Simulation summary

Within optB88-vdW, the neutral Ir vacancy (V_Ir) in La2Ir2Ni (C2/m) (30-atom supercell, elemental reference states) (remark: doubtful: it includes the strain energy of another functional's geometry) is found to have a formation energy E_f of 2.06 eV.
Neutral antisite S on the Mo sublattice (S_Mo) (next to 2 Se and 4 Te) in Mo4SSe4Te3 (Cm) (24-atom supercell, elemental reference states) was studied in HSE06 (remark: doubtful: it includes the strain energy of another functional's geometry), where its formation energy E_f equals 4.39 eV.
A neutral Mo vacancy (site 4 of 4) in Mo4STe7 (P1) (24-atom cell, from the pure elements) was studied in HSE06 (remark: doubtful: it includes the strain energy of another functional's geometry), where its formation energy E_f equals 3.63 eV.
Within MACE-MPA-0 (machine-learned potential), the neutral Sn vacancy (V_Sn) in Pt5Sn (Cmmm) (Sn-rich limit, 36-atom supercell) is found to have a formation energy E_f of 2.47 eV.
A neutral Re-on-Nb antisite (site 2 of 2) in Nb2MoReSe8 (Pmm2) (24-atom cell, from the pure elements) was studied in HSE06 (remark: doubtful: it includes the strain energy of another functional's geometry), where its formation energy E_f equals 1.06 eV.
Within PBEsol, the neutral Al vacancy (V_Al) (next to 10 Mg) in BaMg9Al3 (P-1) (26-atom supercell, elemental reference states) (remark: doubtful) is found to have a formation energy E_f of 0.77 eV.
Neutral H in an interstitial position (H_i) in MnCr2GeS6 (R3) (30-atom supercell, elemental reference states) was studied in LDA (remark: doubtful: it includes the strain energy of another functional's geometry), where its formation energy E_f equals -0.39 eV.
Neutral antisite Mg on the Zn sublattice (Mg_Zn) in Mg6ZnAl (P3m1) (72-atom supercell, elemental reference states) was studied in PBEsol, where its formation energy E_f equals 0.22 eV.
Within PBEsol, a neutral Sr vacancy (site 2 of 2) in Sr2TlInI6 (R3) (30-atom cell, from the pure elements) is found to have a formation energy E_f of 4.84 eV.
Within HSE06, the neutral N vacancy (Vac_N) in V4CP2N (P-3m1) (32-atom supercell, elemental reference states) (remark: doubtful: it includes the strain energy of another functional's geometry) is found to have a formation energy E_f of 1.11 eV.
Within r²SCAN, the neutral O vacancy (V_O) (site 8 of 8) in ScAlNb2O8 (Cm) (36-atom supercell, elemental reference states) is found to have a formation energy E_f of 6.20 eV.
Within HSE06, a neutral Al-on-Li antisite in Li2InAlSe4 (I-42m) (40-atom cell, from the pure elements) (remark: doubtful: it includes the strain energy of another functional's geometry) is found to have a formation energy E_f of 3.37 eV.
Within PBEsol, the neutral Y self-interstitial (Y_i) in Y8GaAl2 (P-1) (33-atom supercell, elemental reference states) is found to have a formation energy E_f of 1.63 eV.
A neutral Rb-on-Cs antisite in CsRbK2Cl4 (P2/m) (32-atom cell, from the pure elements) was studied in r²SCAN+D3(BJ)-ATM, where its formation energy E_f equals -0.02 eV.
Neutral N in an interstitial position (N_i) in ordered Sr0.75Ca0.25Al2 (P3m1) (36-atom supercell, elemental reference states) was studied in BEEF-vdW (remark: doubtful: it includes the strain energy of another functional's geometry), where its formation energy E_f equals -0.65 eV.
Within PBEsol, neutral antisite Ge on the Si sublattice (Ge_Si) (site 1 of 4) in Si8C7Ge (Amm2) (32-atom supercell, elemental reference states) is found to have a formation energy E_f of 0.95 eV.